{"compound": "Be1 O3 Si1", "space_group": "No. 167", "system": "temperature: 300, grain: 20", "method": "r2SCAN meta-GGA", "c-axis κ_lat at 300 K from first-principles Boltzmann transport (r²SCAN) [W/(m K)]": 14.74}
{"compound": "HfO2", "space_group": "Pbca", "method": "r2SCAN meta-GGA", "formation enthalpy [eV per atom]": -3.76, "measured": "HfO2 (phase not stated): formation enthalpy = -1113 kJ/mol (298 K)"}